Simulation summary

r2SCAN gives Sm2Pt3Ge5 in Ibam (remark: 4f moments left out) a net spin moment of 0.00 μB/atom.